At the DFT-r2SCAN level, an isolated 0.62 nm thick (010) slab of titanium disilicide (TiSi₂) (space group Fddd) (9-atomic-layer slab, a shortest and c longest, Si termination on both sides, each cut 0.72 Å above the next Ti plane, ordered O overlayer adsorbed on the top side at a coverage of 4.9 atoms nm⁻²) shows a separation of atomic planes 1 and 2 from the top after relaxation of 0.568 Å, a separation of atomic planes 2 and 3 from the top after relaxation of 0.712 Å and a separation of atomic planes 3 and 4 from the top after relaxation of 0.604 Å.